Simulation summary

r2SCAN+D3(BJ) run on lutetium oxyselenide (P63/mmc), neutral O self-interstitial, 30-atom cell, from the pure elements finished: ΔEf = -0.19 eV
optB88-vdW run on ZnCdSeTe (I212121), neutral missing Te atom (site 2 of 2), 32-atom cell, from the pure elements (remark: doubtful: it includes the strain energy of another functional's geometry) finished: ΔEf = 2.41 eV
HSE06 run on CdGa5Al5O16 (Cm), neutral O vacancy (site 1 of 12), 27-atom cell, from the pure elements finished: ΔEf = 4.04 eV
PBEsol run on CoLaPoO6 (P312), neutral La self-interstitial, 27-atom cell, from the pure elements finished: ΔEf = -3.17 eV
PET-OMAD-S (machine-learned potential) run on WZnF6 (R-3), neutral missing W atom, 32-atom cell, from the pure elements finished: ΔEf = 0.86 eV
BLYP run on CuMn2Ge (P4/mmm), neutral missing Cu atom, 32-atom cell, from the pure elements (remark: doubtful: it includes the strain energy of another functional's geometry) finished: ΔEf = 0.54 eV
PBEsol run on rock-salt scandium phosphide (Fm-3m), neutral missing Sc atom, 32-atom cell, P-rich finished: ΔEf = 3.27 eV
vdW-DF-cx run on HfNbInC (P-3m1), neutral Nb interstitial, 32-atom cell, from the pure elements (remark: doubtful: it includes the strain energy of another functional's geometry) finished: ΔEf = 5.08 eV
MS-B86bl run on CoRhScSi2 (I-4m2), neutral Rh on the Co site, 25-atom cell, from the pure elements (remark: doubtful: it includes the strain energy of another functional's geometry) finished: ΔEf = -0.76 eV
MS-B86bl run on Ge5Si5C2 (P3m1), neutral missing Si atom (next to 3 C and 1 Ge), 36-atom cell, from the pure elements (remark: doubtful: it includes the strain energy of another functional's geometry) finished: ΔEf = 0.68 eV
optPBE-vdW run on BiSc2NaO6 (R3), neutral missing O atom (4-fold site), 40-atom cell, from the pure elements (remark: doubtful: it includes the strain energy of another functional's geometry) finished: ΔEf = 2.44 eV
MACE-MPA-0 (machine-learned potential) run on Rh6WMg (P4/mmm), neutral W on the Rh site (site 1 of 2), 32-atom cell, from the pure elements finished: ΔEf = 0.62 eV
PBEsol run on CuNiSr2As2 (P-6m2), neutral C interstitial, 24-atom cell, from the pure elements (remark: doubtful) finished: ΔEf = 2.63 eV
rev-vdW-DF2 run on Mo4S2SeTe5 (P3m1), neutral missing Mo atom (site 2 of 4), 36-atom cell, from the pure elements (remark: doubtful: two programs disagree under rev-vdW-DF2) finished: ΔEf = 3.47 eV
PBEsol run on Al3In2P2Sb3 (Cm), neutral O interstitial, 30-atom cell, from the pure elements finished: ΔEf = -3.07 eV
PET-OMAD-S (machine-learned potential) run on V3ScB8 (P6/mmm), neutral vanadium on the Sc site, 48-atom cell, from the pure elements finished: ΔEf = 0.64 eV
r2SCAN run on Zn2GeSi2O8 (P-1), neutral missing O atom (site 2 of 4), 26-atom cell, from the pure elements finished: ΔEf = 5.13 eV
PBEsol run on SnYMg2N (P4/mmm), neutral Mg self-interstitial, 30-atom cell, from the pure elements finished: ΔEf = 3.20 eV
HSE06+D3(BJ) run on Pt5S2Se6Te2 (Cm), neutral missing Pt atom (next to 4 Se and 2 Te), 30-atom cell, from the pure elements (remark: doubtful: it includes the strain energy of another functional's geometry) finished: ΔEf = 3.78 eV
TM run on Hf5In3 (Cmmm), neutral In vacancy (next to 8 Hf and 4 In), 32-atom cell, In-rich (remark: doubtful: it includes the strain energy of another functional's geometry) finished: ΔEf = 2.58 eV
HSE06 run on Mo4NbSSe9, neutral Nb on the Mo site (next to 6 Se) in a sheet, 30-atom cell, from the pure elements (remark: doubtful: it includes the strain energy of another functional's geometry) finished: ΔEf = -0.77 eV
optB88-vdW run on GaAuBa (P213), neutral missing Ga atom, 24-atom cell, from the pure elements (remark: doubtful: it includes the strain energy of another functional's geometry) finished: ΔEf = 1.43 eV
r2SCAN run on HgSr2Ge (Fm-3m), neutral Ar interstitial, 32-atom cell, from the pure elements (remark: doubtful) finished: ΔEf = 3.87 eV
LDA run on SnCd2Pb2Se5 (C2/m), neutral H interstitial, 30-atom cell, from the pure elements (remark: doubtful: it includes the strain energy of another functional's geometry) finished: ΔEf = 0.95 eV
r2SCAN+D3(BJ)-ATM run on Nb4AsP3 (Pc), neutral missing P atom (site 2 of 3), 32-atom cell, from the pure elements finished: ΔEf = 4.74 eV
r2SCAN+D4+SOC run on Sb2SeTe2 (P-1), neutral Sb on the Te site (site 1 of 3), 30-atom cell, from the pure elements (remark: doubtful: it includes the strain energy of another functional's geometry) finished: ΔEf = 0.76 eV
r2SCAN+SOC run on Al9WNbTa (Fmm2), neutral Ta on the Al site (next to 8 Al, 1 Nb, 1 Ta and 2 W), 36-atom cell, from the pure elements (remark: doubtful: it includes the strain energy of another functional's geometry) finished: ΔEf = 0.70 eV
r2SCAN run on Ga3ZnAg4La2 (P-4m2), neutral Zn on the Ag site (site 2 of 3), 30-atom cell, from the pure elements finished: ΔEf = -0.33 eV
HSE06+D3(BJ) run on W2V2S5Te3 (Pm), neutral S-on-W antisite (3-fold site), 24-atom cell, from the pure elements (remark: doubtful: it includes the strain energy of another functional's geometry) finished: ΔEf = 2.57 eV
LDA run on Fe5GaP (P4/mmm), neutral Ga-on-P antisite, 28-atom cell, from the pure elements (remark: doubtful: it includes the strain energy of another functional's geometry) finished: ΔEf = 2.30 eV
PET-MAD-S 1.6 (machine-learned potential) run on Pb4GeTe5 (C2/m), neutral missing Te atom (site 2 of 3), 30-atom cell, from the pure elements finished: ΔEf = 2.25 eV
HSE06 run on Sn2ZnMg3O8 (Imm2), neutral Sn self-interstitial, 28-atom cell, from the pure elements (remark: doubtful: it includes the strain energy of another functional's geometry) finished: ΔEf = 7.10 eV